compound; symmetry; system; method; remark; substitution energy E_sub [eV]
HfN3TiZr; P3m1; Sn substituting for Hf, site fraction 1/4; DFT-LDA; doubtful: it includes the strain energy of another functional's geometry; 6.7
cubic strontium titanium oxide; Pm-3m; Y substituting for Sr, site fraction 1/8; DFT (PBE); -; -0.1
C3HfTa2; C2/m; Nb substituting for Ta, site fraction 1/10; r2SCAN meta-GGA; -; 0.1
CdPbTi2; Pmmm; Al substituting for Cd, site fraction 1/8; r2SCAN meta-GGA; doubtful: it includes the strain energy of another functional's geometry; -0.5